formula  space group  theory  ΔEf [eV/atom]
Cd₂Hg₄S₅Te  P3, No. 143  PBEsol  -0.29
ordered Hf₀.₂₅Zr₁.₇₅N  P3m1, No. 156  r²SCAN  -1.35